| Formula | Symmetry | System | Method | γ_surf [J/m^2] |
|---|---|---|---|---|
| ordered PtGe₀.₅Si₀.₅(010) surface | P2₁/m, #11 | 5.5 Å film | PBEsol | 1.52 |
| Pd2Ni3 | C2/m | (001) surface, 16.4 Å film | MEAM (force field) | 1.71 |